formula  system  theory  remark  ΔE_removal at the most favorable site found, with any ligands drawn from the surface [eV]
Si0.5Ge0.5(100) p(2×2) buckled-dimer surface with 1.6 H atoms nm⁻² adsorbed on the initially clean surface  removal of one surface atom as SiH(g), A = 1.23 nm² per surface cell  RPBE//r2SCAN+rVV10  not checked against measurements; an upper bound; one random arrangement of the alloy  5.31
Cl adsorbed on clean Ge(100)-p(2×2) with tilted dimers, 9.4 atoms/nm²  removal of one surface atom as GeCl2(g), A = 1.28 nm² per surface cell  rev-vdW-DF2//r2SCAN+rVV10  not checked against measurements; a rebuilt layer, which a real surface needn't reach; an upper bound  0.61
4H-SiC(0001) surface with every top-layer Si capped by one H, after 9.2 H per nm² are exchanged for Br  removal of one surface atom as SiBr4(g), A = 0.98 nm² per surface cell  HSE06//r2SCAN+rVV10  not checked against measurements; a rebuilt layer, which a real surface needn't reach; an upper bound; on the hexagonally stacked one of this polytype's two terraces  3.55
GaAs (110) surface, bare before adsorption, with 2.2 × 10¹⁴ O atoms/cm² adsorbed  removal of one surface atom as GaO(g), A = 1.35 nm² per surface cell  HSE06//r2SCAN+rVV10  not checked against measurements; a rebuilt layer, which a real surface needn't reach; an upper bound  6.11
initially bare hexagonal La2O3(0001), after adsorbing 3.3 HBr per nm²  removal of one surface atom as H2O(g), 1.20 nm² cell  RPBE//r2SCAN+rVV10  not checked against measurements; a rebuilt layer, which a real surface needn't reach; an upper bound  2.14
(010) surface of NiSi (indexed in Pnma with b as the shortest axis), initially clean, following adsorption of 3.5 oxygen atoms per nm²  removal of one surface atom as SiO(g), A = 1.13 nm² per surface cell  RPBE//r2SCAN+rVV10  not checked against measurements; a rebuilt layer, which a real surface needn't reach; an upper bound; the starting surface has a lower form  3.45
diamond(100)-(2×1), with one H on each dimer atom, after adsorbing 1.0 O per nm²  removal of one surface atom as CH(g), A = 1.01 nm² per surface cell  RPBE//r2SCAN+rVV10  not checked against measurements; a rebuilt layer, which a real surface needn't reach; an upper bound  7.71
initially unpassivated silicon (111), 2×2 adatom model with rest atoms, after adsorbing 11.7 chlorine atoms per nm²  removal of one surface atom as SiCl4(g), A = 1.53 nm² per surface cell  r2SCAN+rVV10  not checked against measurements; a rebuilt layer, which a real surface needn't reach; an upper bound  0.38
tetragonal SrTiO3(001), SrO-ended, hydroxylated and restructured, bearing OH bridged between two Sr as well as lattice OH, with 3.3 OH nm⁻² replaced by Cl  removal of one surface atom as SrCl2(g), A = 1.21 nm² per surface cell  r2SCAN+rVV10  not checked against measurements; an upper bound  4.41
initially bare (110)-oriented rutile GeO2 after replacement of 3.7 × 10¹⁴ O atoms/cm² with 2 Br per atom removed  removal of one surface atom as GeBr4(g), A = 1.07 nm² per surface cell  RPBE//r2SCAN+rVV10  not checked against measurements; a rebuilt layer, which a real surface needn't reach; an upper bound; sensitive to the slab's thickness; this coverage is unstable against its neighbours, or a lower structure was missed  -1.06
ZrN (100) surface, bare before adsorption, with 19.1 × 10¹⁴ S atoms/cm² adsorbed  removal of one surface atom as Zr(g), A = 0.84 nm² per surface cell  r2SCAN+rVV10  not checked against measurements; a rebuilt layer, which a real surface needn't reach; an upper bound; its electronic state is in doubt; the slab may be too thin  11.59
m-ZrO2(-111), initially bare, θ(HBr) = 5.3 nm⁻²  removal of one surface atom as ZrBr4(g), A = 1.33 nm² per surface cell  RPBE//r2SCAN+rVV10  not checked against measurements; a rebuilt layer, which a real surface needn't reach; an upper bound  2.13
restructured C54 TiSi2(001) with 7.7 F nm⁻² adsorbed on the initially bare surface  removal of one surface atom as TiF4(g), A = 1.57 nm² per surface cell  r2SCAN+rVV10  not checked against measurements; a rebuilt layer, which a real surface needn't reach; an upper bound  3.49
fluorinated anatase TiO2(101), with 5.2 terminal F and 5.2 bridging F per nm², after adsorbing 6.9 HF per nm²  removal of one surface atom as H2O(g), A = 1.16 nm² per surface cell  r2SCAN+rVV10  not checked against measurements; a rebuilt layer, which a real surface needn't reach; an upper bound  1.29
initially bare Au(111), after adsorbing 20.6 F per nm²  removal of one surface atom as AuF3(g), 0.87 nm² cell  r2SCAN+rVV10  not checked against measurements; a rebuilt layer, which a real surface needn't reach; an upper bound  2.90
O-covered cubic TaN(100) at a coverage of 7.8 O atoms/nm², starting from the clean surface  removal of one surface atom as NO(g), A = 0.77 nm² per surface cell  r2SCAN+rVV10  not checked against measurements; a rebuilt layer, which a real surface needn't reach; an upper bound; r2SCAN+rVV10's magnetism here may be an artefact; the starting surface has a lower form  9.53